First-principles data

DFT (PBEsol) run on Sr3Al2As4 (space group C2/c), (100) biaxial strain, ε = -0.75% finished: calculated band gap = 1.07 eV
DFT (PBEsol) run on BaCuYSe3 (space group P21/m), on the lattice of BaCuBiSe3 finished: mean distance to the nearest neighbour = 2.726 Å, mean distance from the Y site to its 6 nearest neighbours = 2.876 Å
DFT (PBEsol) run on NiAs-type titanium monoselenide (space group P63/mmc), (11-20) biaxial strain, ε = +2% finished: lowest optical phonon at the zone centre (negative if imaginary) = 165.5 cm⁻¹
DFT (PBEsol) run on Pd3Al (space group R-3m) finished: volume = 14.3 Å³ per atom
HSE12 run on CaLaAuCu (space group F-43m) finished: calculated band gap = 0.00 eV
HSE06 hybrid DFT run on ZnMoPt6 (space group P4/mmm) finished: calculated band gap = 0.00 eV
HSE06 hybrid DFT run on ordered Cd0.2Zn0.8S0.2Te0.8 (space group I-4) finished: calculated band gap = 2.03 eV
DFT-LDA run on Pt3Se4Te2 (space group P3m1) finished: volume = 20.5 Å³ per atom
HSE06 hybrid DFT run on BaCaZn2Ge2 (space group P-3m1) finished: volume = 24.7 Å³ per atom
DFT (PBEsol) run on Ga2AlPAs2 (space group P3m1) finished: bulk modulus = 75 GPa
AM05 run on Cu2ZnPbSe4 (space group I-42m) finished: density of states within about 0.2 eV of the Fermi level = 0.307 states/eV per atom
DFT (PBEsol) run on InGaSe2 (space group C2/c) finished: lowest optical phonon at the zone centre (negative if imaginary) = -35.00 cm⁻¹
revM06 run on Na2YAgI5Br (space group P1) finished: calculated smallest direct gap = 5.828 eV
PET-OMAD-S+D3(BJ) (machine-learned potential) run on KRb2InCl6 (space group R-3) finished: volume = 29.4 Å³ per atom
r2SCAN meta-GGA run on Na3LuO3 (space group Pm-3m) finished: formation energy = -2.34 eV per atom
PBEsol+D3(BJ) run on PbZn3S4 (space group P-43m) finished: volume = 21.9 Å³ per atom